compound  system  method  remark  result
freestanding (001)-oriented ZrO₂ thin film 6 cation layers thick, cut from the ferroelectric orthorhombic Pca2_1 phase  polar axis c, 1×2 cell, with 3 × (OH⁻ added on the positive face and H⁺ added on the negative face) per 53 Å² cell  r2SCAN+rVV10  not checked against measurements  cation interlayer distance d_1,2, counted from the positive polar face 2.545 Å; cation interlayer distance d_2,3, counted from the positive polar face 2.548 Å; cation interlayer distance d_3,4, counted from the positive polar face 2.543 Å; cation interlayer distance d_4,5, counted from the positive polar face 2.552 Å; cation interlayer distance d_5,6, counted from the positive polar face 2.545 Å
a free-standing (110) film of 4 cation layers cut from tetragonal (P42/nmc) HfO2  indexed on a 3.6 × 3.6 × 5.2 Å cell, with 2 H2O taken up on each face per 26 Å² cell  r2SCAN+rVV10  not checked against measurements  mean interplanar spacing of cation planes 1 and 2 over both film surfaces, indexed from each surface inwards 2.522 Å; mean interplanar spacing of cation planes 2 and 3 over both film surfaces, indexed from each surface inwards 2.511 Å
m-Hf₀.₅Zr₀.₅O₂ (100) slab in vacuum (P21/c, 6 cation layers)  Hf and Zr in alternate planes, with 1 × (O replaced by 2 F) on each face per 27 Å² cell  r2SCAN+rVV10  not checked against measurements  cation interlayer distance d_1,2, counted from the higher-vacuum-level face 2.283 Å; cation interlayer distance d_2,3, counted from the higher-vacuum-level face 2.797 Å; cation interlayer distance d_3,4, counted from the higher-vacuum-level face 2.251 Å; cation interlayer distance d_4,5, counted from the higher-vacuum-level face 2.794 Å; cation interlayer distance d_5,6, counted from the higher-vacuum-level face 2.274 Å